monoclinic zirconium oxide, nearest-neighbor H_{i}–Cl_{O} pair, charge -1, spin 1/2, on the O site with 3 Zr at a mean 2.09 Å, about C1 symmetry, nucleus: Zr with 6 O at 2.12 to 2.30 Å and 1 Cl at 2.47 Å, with the most spin / DFT-HSE06 (remark: hardly checked against measurements for such a metal; much of the isotropic part may be the PAW potential's error; the isotropic part is numerically unsure by about 3 MHz; the orbital term is left out, and may be large; the isotropic part lacks core polarization) / ⁹¹Zr Fermi contact term A_iso: 75.6 MHz
HfZrO4 (hafnium zirconate) in Pc, nearest-neighbor N_{O}–Al_{Hf} pair, polar orthorhombic phase, Hf and Zr in alternate (001) planes, charge +3, spin 1/2, on the O site with 2 Hf and 1 Zr at a mean 2.11 Å, about C1 symmetry, nucleus: Zr with 7 O at 2.09 to 2.28 Å, 3.19 Å from the atom with the most spin / DD-PBE0 on HSE06 geometries (remark: the isotropic part is numerically unsure by about 3 MHz; the isotropic part lacks core polarization) / ⁹¹Zr Fermi contact term A_iso: -8.93 MHz